alpha-quartz SiO2 (P3221), As on Si's site next to F on O's site, charge +1, spin 1/2, about C1 symmetry, nucleus: O with 2 Si at 1.61 to 1.63 Å, 3.13 Å from the atom with the most spin; r2SCAN on HSE06 geometries (remark: this charge is never the stable one); eQV_zz/h at the ¹⁷O nucleus: -4.97 MHz; Voronoi spin population of the atom: 0.013 electrons